DFT results

Crystal	Symmetry	Case	experimental value	Theory	Remark	Result
Mg4Pd2SnGe	P-6m2	-	-	DFT (LDA)	-	mean density of states in a window of roughly ±0.2 eV centred on EF 0.257 states/eV per atom
CuRhTi	C2/c	-	-	DFT-PBEsol	-	volume 14 Å³/atom
D019 Ir₃Mo	-	(11-20) plane strained biaxially by +2.4%, remaining dimensions unchanged	-	MS2	-	calculated bandgap 0.0 eV
ZnTe	F-43m	-	band gap = 2.2 eV (approximate)	LDA (VWN)	-	calculated direct band gap 0.989 eV
CsAuICl	Cm	-	-	DD-RSH-CAM	-	calculated bandgap 6.6 eV
ZnLu2O4	Fd-3m	-	-	DFT-r2SCAN	without LO-TO splitting	highest-frequency Γ mode without LO–TO splitting 589 1/cm
InNi₂Pd	P4/mmm	-	-	rMS-RPBEl	-	calculated bandgap 0.0 eV
RhAl3	P4/nmm	-	-	DFT (LDA)	-	mean density of states in a window of roughly ±0.2 eV centred on EF 0.425 states/eV per atom